Calculated properties

Y3Zr2Sn2Sb (space group P4/nmm), (001) surface by r2SCAN meta-GGA (remark: on (001), C next to Y, H to Sb and Y) -> E_a(CH4* dissociation, r2SCAN) 2.17 eV, r²SCAN barrier height E_b for dissociative chemisorption of gaseous CH4 2.02 eV, adsorption energy ΔE_ads of CH4 dissociated into neighboring fragments, calculated with r2SCAN 1.95 eV, energy of the CH4 dissociation transition state with the r2SCAN functional 2.02 eV
GaCd2AgSe2S2 (space group Cm, monoclinic), (010) face by r2SCAN meta-GGA (remark: on (010), C next to Ga, H to Ga and S) -> E_a(CH4* dissociation, r2SCAN) 1.79 eV, r²SCAN barrier height E_b for dissociative chemisorption of gaseous CH4 1.66 eV, energy of the CH4 dissociation transition state with the r2SCAN functional 1.66 eV
La9B3C6I5 (space group Pmmn), (001) surface by r2SCAN meta-GGA (remark: on (001), next to La) -> E_a(CH4* dissociation, r2SCAN) 1.03 eV, r²SCAN barrier height E_b for dissociative chemisorption of gaseous CH4 0.85 eV, adsorption energy ΔE_ads of CH4 dissociated into neighboring fragments, calculated with r2SCAN -0.57 eV, energy of the CH4 dissociation transition state with the r2SCAN functional 0.85 eV
intermetallic Rh5Bi8 (space group C2/m, monoclinic), (100) face by r2SCAN meta-GGA (remark: on (100), next to Rh) -> E_a(CH4* dissociation, r2SCAN) 0.72 eV, r²SCAN barrier height E_b for dissociative chemisorption of gaseous CH4 0.38 eV, adsorption energy ΔE_ads of CH4 dissociated into neighboring fragments, calculated with r2SCAN 0.22 eV, energy of the CH4 dissociation transition state with the r2SCAN functional 0.38 eV
SnIr2Te2S (space group Pm), (010) surface by r2SCAN meta-GGA (remark: on (010), next to Ir) -> E_a(CH4* dissociation, r2SCAN) 0.51 eV, r²SCAN barrier height E_b for dissociative chemisorption of gaseous CH4 0.35 eV, energy of the CH4 dissociation transition state with the r2SCAN functional 0.35 eV